W substituting for Al at the Σ3 (112)[1-10] symmetric tilt grain boundary in CsCl-type IrAl, substituting for Al 1.3 Å from the boundary plane, one solute atom per 0.88 nm²
functional: r2SCAN meta-GGA
remark: not checked against measurements
solute segregation energy, referenced to a substitutional site in bulk IrAl (negative values favour segregation): -0.95 eV